Calculated properties

When TlGaF6 in R-3 is calculated with r2SCAN+rVV10, the VB1–VB2 splitting at the VBM is 0.10 eV and the minimum VB1–VB2 splitting over states near the VBM is 0.04 eV.
When the (01-12) surface plane of LiAsF6 in R-3 is calculated with r2SCAN+rVV10, the IP is 10.67 eV.
When CsSn2BrCl4 in I4/mcm is calculated with r2SCAN+rVV10, the mean atomic volume is 31.6 Å³ per atom.
We ran PBE on the (100) surface plane of NbTc in Pm-3m and found that its specific surface energy is 2.86 J m-2.
We ran r2SCAN+rVV10 on the (11-20) surface plane of wurtzite LaN and found that its IP is 2.13 eV.
We ran HSE06 on Rb2BaO2 in P-3m1 and found that its calculated minimum direct energy gap is 2.83 eV.
When LaIrGaSn2 in P4/nmm is calculated with r²SCAN, the net magnetization is 0.00 μ_B/atom.
When TbCuSb2 in P4/nmm is calculated with r²SCAN, the formation energy per atom is -0.71 eV atom⁻¹.
We ran PBEsol on MgO: MgO with 2 B and 1 N added, and 1 Mg and 1 O removed, in charge state +1, structure a4c6ec and found that its energy relative to the starting structure is -0.43 eV.
We ran r²SCAN on TaReO6 in Fm-3m and found that its net magnetization is 0.00 μ_B/atom.
When the (131) surface of Li2BaI4 in Cccm is calculated with r2SCAN+rVV10, the specific surface energy is 0.24 J m-2.
We ran r²SCAN on Ni4GeP in Pmc21 and found that its ρ_calc is 8.17 g/cm^3, its signed distance to the hull of all other phases (positive above) is 49 meV/atom, its energy of cohesion is 4.68 eV atom⁻¹ and its electronic density of states at the Fermi level N(E_F) is 0.58 per eV per atom.
We ran the study of doping limits (r2SCAN+rVV10, against HSE06's band edges) on Zn2GaSe3I in P1 and found that its p-type pinning energy relative to the VBM is 0.72 eV, its n-type doping limit below the conduction band minimum is 0.88 eV and its lower of the n-type and p-type doping limits is 0.72 eV.
When PdSnF8 in C2 is calculated with rev-vdW-DF2, the calculated energy band gap is 0.72 eV.
We ran r2SCAN+rVV10 on calcite LuBO3 in R-3c and found that its ρ_calc is 6.96 g/cm^3, its signed distance to the hull of all other phases (positive above) is 21 meV/atom and its energy of cohesion is 7.25 eV atom⁻¹. Experiment gives LuBO3 (phase not stated) a density of 6.9 g/cm³.
When SrGa2B2O7 in Cmcm is calculated with PBEsol, fully quasi-harmonic, the direction-averaged CLTE (PBEsol, full QHA, T = 300 K) is 8.2 ppm/°C.
We ran HSE06+D3 on IrSeI in F-43m and found that its net magnetization is 0.00 μ_B/atom.
We ran RPBE on the (001) surface plane of ScNi2Ge2Si in I4/mmm and found that its dissociative adsorption barrier of gas-phase H2 (RPBE) is 0.67 eV, its E_ads(dissociated H2, adjacent fragments, RPBE) is -0.12 eV and its transition-state energy E_TS for dissociative adsorption of H2 with the RPBE functional is 0.67 eV.
We ran DD-r2SCANH on Li2MgOF2 in I4/mmm and found that its DD-r²SCANH E_g(min. direct) − E_g(fundamental) is 0.00 eV.
We ran r2SCAN+rVV10 on PbPtCl6 in R-3 and found that its ρ_calc is 5.08 g/cm^3, its signed distance to the hull of all other phases (positive above) is 59 meV/atom and its energy of cohesion is 3.08 eV atom⁻¹.
When SiC: 4H-SiC with 3 C added and 1 Si removed, structure f81ccb is calculated with PBEsol, the energy relative to the starting structure is -4.41 eV.
We ran HSE06 on ZnBe2O3 in Cc and found that its calculated energy band gap is 5.52 eV.
When CH3/Si(111) under +3% strain is calculated with LDA (remark: counted from the hydrogen-terminated face), the surface stress increment is 0.289 N/m.
When Al2O3: the α-Al2O3(0001) surface with 2 Cl and 2 H added, and 1 O removed, structure 95b437 is calculated with PBEsol, the energy relative to the starting structure is -0.83 eV.